Simulation summary

crystal & symmetry & case & method & result \\
\hline
Fe2Ga3 & P-3m1 & (0001) surface, 14.6 Å film & r2SCAN & mean distance to the nearest neighbour 2.431 Å; distance between the film's outermost nuclei 13.90 Å; shortest distance between two atoms 2.383 Å \\
Cd3Se2Te & Imm2 & (100) slab, film thickness 13.2 Å & HSE06 & mean distance to the nearest neighbour 2.653 Å; distance between the film's outermost nuclei 11.82 Å; shortest distance between two atoms 2.587 Å \\
Zr2PtGe2 & C2/m & (001) slab, film thickness 17.4 Å & r2SCAN & mean distance to the nearest neighbour 2.624 Å; distance between the film's outermost nuclei 15.97 Å; shortest distance between two atoms 2.452 Å \\
ZrIrPdAl & F-43m & (110) surface, 6.7 Å film & r2SCAN & mean distance to the nearest neighbour 2.664 Å; distance between the film's outermost nuclei 4.653 Å; shortest distance between two atoms 2.606 Å \\
HfSeTe & C2/m & 2D sheet, 1-layer slab & r²SCAN+D3(BJ) & mean distance to the nearest neighbour 2.736 Å; height between the outermost atoms 3.577 Å; lattice constant a 3.883 Å; lattice constant b 6.698 Å \\
NiAgCu2Al6 & P3m1 & (11-20) slab, film thickness 6.2 Å & r2SCAN & mean distance to the nearest neighbour 2.455 Å; distance between the film's outermost nuclei 4.378 Å; shortest distance between two atoms 2.357 Å \\
UPb2TeO8 & P21/c & (001) slab, film thickness 4.0 Å & HSE06 & mean distance to the nearest neighbour 1.946 Å; distance between the film's outermost nuclei 3.508 Å; shortest distance between two atoms 1.779 Å \\
Sc2Rh4ZnSn & R-3m & (10-10) surface, 5.1 Å film & r2SCAN & mean distance to the nearest neighbour 2.552 Å; distance between the film's outermost nuclei 3.880 Å; shortest distance between two atoms 2.476 Å \\
ScAuAgGa & - & (110)-cut slab, ≈9 Å thick, Ag → Li substitution at the outermost Ag sites & PBEsol & mean distance to the nearest neighbour 2.683 Å; height between the outermost atoms 9.220 Å; distance from a replaced site to the nearest atom of the rest of the film 2.688 Å \\
Ru2Rh2NiAl5 & P4mm & (110) slab, film thickness 8.4 Å & r2SCAN & mean distance to the nearest neighbour 2.507 Å; distance between the film's outermost nuclei 6.362 Å; shortest distance between two atoms 2.382 Å \\
Sc4RhPd3 & P4/mmm & (110) surface, 6.8 Å film & r2SCAN & mean distance to the nearest neighbour 2.742 Å; distance between the film's outermost nuclei 4.654 Å; shortest distance between two atoms 2.620 Å \\
WCoNi2 & I4/mmm & (100) slab, film thickness 3.5 Å & PBEsol & mean distance to the nearest neighbour 2.362 Å; distance between the film's outermost nuclei 1.696 Å; shortest distance between two atoms 2.287 Å \\